{"formula": "Si(100)-(2×1):H, one H per surface dimer atom", "case": "reaction Si-H* + SiCl4 → Si-SiCl3* + HCl (ligand exchange on a hydrogen-ended surface), 1.18 nm² surface cell", "xc": "transition-state theory on ωB97M-V//r²SCAN+rVV10 with a CCSD(T) cluster correction", "remark": "not checked against measurements", "log10(k/s⁻¹) from the adsorbed state at 300 °C": -6.3, "log10(k/s⁻¹) from the adsorbed state at 400 °C": -3.4}
{"formula": "OH-terminated α-cristobalite SiO2(101), 4.9 single SiOH/nm²", "case": "reaction Al-O-H* + HfCl4 → Al-O-HfCl3* + HCl (next cycle's ligand exchange; following O-H* + AlMe3 → O-AlMe2* + CH4 and then O-AlMe2* + H2O → O-AlMe(OH)* + CH4 and then O-AlMe(OH)* + H2O → O-Al(OH)2* + CH4; the grafted Al is bonded to one O and one OH of the surface), 1.63 nm² surface cell", "xc": "transition-state theory on HSE06-D3(BJ)//r²SCAN+rVV10", "remark": "r2SCAN+rVV10 missed its lab check on barriers; the products lie above the transition state", "log10(k/s⁻¹) from the adsorbed state at 100 °C": -0.5, "log10(k/s⁻¹) from the adsorbed state at 200 °C": 2.4, "log10(k/s⁻¹) from the adsorbed state at 300 °C": 4.4, "log10(k/s⁻¹) from the adsorbed state at 400 °C": 5.7}